Simulation summary

Bi2ZrO5 (Pnma) / DFT-r2SCAN / mean atomic volume: 13 Å³/atom
Ge2SeS3 (Cm), mobile electrons / HSE06 + spin-orbit coupling / thermoelectric power (TEP) at 900 K with doping of 1e+18 per cubic centimetre: -577 μV K⁻¹ / thermoelectric power (TEP) at 900 K with doping of 1e+19 per cubic centimetre: -380 μV K⁻¹ / thermoelectric power (TEP) at 900 K with doping of 1e+20 per cubic centimetre: -197 μV K⁻¹ / thermoelectric power (TEP) at 900 K with doping of 1e+21 per cubic centimetre: -94 μV K⁻¹